First-principles data

At the r²SCAN level, Ag<sub>7</sub>Au<sub>2</sub>Cu (space group Pm) (remark: doubtful: the cell and its end members may not have kept one structure) shows a formation energy referenced to the P2/m phases of Ag<sub>9</sub>Cu and Au<sub>9</sub>Cu of -35.88 meV atom⁻¹.